Simulation summary

crystal & space group & system & measured & functional & result \\
\hline
TaSnS₂ & P6₃/mmc & - & a = 3.28 Å (powder, X-ray diffraction), density 7.31 g/cm³ (density from cell, neutron powder diffraction) & PBE & lattice constant a 3.340 Å; lattice constant c 17.69 Å; density 7.069 g/cm³; mean distance to the nearest neighbour 2.576 Å \\
Cs₆CuAgO₂ & P6̄m2 & (0001) plane strained biaxially by -1% & - & r2SCAN & lattice constant a 7.961 Å; lattice constant c 7.193 Å; density 4.210 g/cm³; mean distance to the nearest neighbour 3.055 Å; shortest distance from O to its first shell of neighbours 2.823 Å; longest distance from O to its first shell of neighbours 2.823 Å \\